r2SCAN ΔSCF predicts that an In atom (with a share of the trapped electrons; neighbours O at 2.10, 2.19, 2.19 and 2.20 Å; nearest metal In at 2.80 Å; 3.04 Å from the defect) at interstitial H (charge -1; as a hydroxyl; nearest metals Zn at 2.5 Å, In at 2.7 Å, Ga at 2.9 Å, In at 3.0 Å and In at 3.0 Å) in a-InGaZnO₄ obtained at a quenching rate of 270 K ps⁻¹ (remark: not checked against measurements; a learned potential made the glass; it may ionize in a larger cell; metals trap two of the electrons, and in HSE06 such forms are almost never as stable as charge +1; without the cell's charged background, about 0.2 eV higher per unit of positive charge) has a core-level In 3d binding-energy shift (relative to its element's mean in the defect-free film) of -0.76 eV.